Calculated properties

Calculations on GaSb-I (-2.4% biaxial strain in the (001) plane, other dimensions held) with r2SCAN meta-GGA yield an E(ε) − E(0) of 14.07 meV/atom and a mean in-plane stress σ_∥ (positive = tensile) of -3.337 GPa. Calculations on Sn2TiO4 (P42/mbc) (-1.5% uniaxial strain along [110]) with PET-OMAD-S (machine-learned potential) yield an E(ε) − E(0) of 1.029 meV/atom and a uniaxial stress (tension positive) of -1.523 GPa. Calculations on V2WSi6 (C222) (-2% uniaxial strain along [001]) with r²SCAN+SOC (remark: doubtful) yield an E(ε) − E(0) of 7.018 meV/atom. Calculations on ZrPdSi (Pnma) (+4.5% biaxial strain in the (001) plane) with HISS yield an E(ε) − E(0) of 61.73 meV/atom and a mean in-plane stress σ_∥ (positive = tensile) of 12.44 GPa. With PET-OMat-S (machine-learned potential), we obtain for In3GaAl4SbAs7 (Pm) (+3.6% biaxial strain in the (100) plane) an E(ε) − E(0) of 19.74 meV/atom and a mean in-plane stress σ_∥ (positive = tensile) of 3.218 GPa. Calculations on Ta7Co (Pm-3) (+1.5% biaxial strain in the (001) plane, other dimensions held) with EAM (force field) yield an E(ε) − E(0) of 8.747 meV/atom and a mean in-plane stress σ_∥ (positive = tensile) of 5.102 GPa. Calculations on Ga4BPAs4 (Imm2) (+2% biaxial strain in the (100) plane, other dimensions held) with PET-OMAD-S (machine-learned potential) yield an E(ε) − E(0) of 9.040 meV/atom and a mean in-plane stress σ_∥ (positive = tensile) of 3.462 GPa. With MACE-MPA-0 (machine-learned potential), we obtain for AgCo4Ni3 (P3m1) (-1.5% biaxial strain in the (0001) plane) an E(ε) − E(0) of 6.833 meV/atom and a mean in-plane stress σ_∥ (positive = tensile) of -6.378 GPa. With PET-OMat-S+D3(BJ) (machine-learned potential), we obtain for C8H6S2 (P21/c) (-1.5% uniaxial strain along [001]) an E(ε) − E(0) of 0.055 meV/atom and a uniaxial stress (tension positive) of -0.041 GPa. Calculations on NbRuCo4 (F-43m) (+1.5% biaxial strain in the (111) plane) with MACE-MPA-0 (machine-learned potential) yield an E(ε) − E(0) of 6.044 meV/atom and a mean in-plane stress σ_∥ (positive = tensile) of 5.033 GPa. With GGA-PBEsol, we obtain for HgInAs (C2/m) (+2.4% uniaxial strain along [001], other dimensions held) (remark: doubtful) an E(ε) − E(0) of 3.720 meV/atom. Calculations on Mo2GaC MAX phase (P63/mmc) (+1.5% uniaxial strain along [11-20]) with PET-MAD-S 1.6 (machine-learned potential) yield an E(ε) − E(0) of 1.546 meV/atom and a uniaxial stress (tension positive) of 2.553 GPa.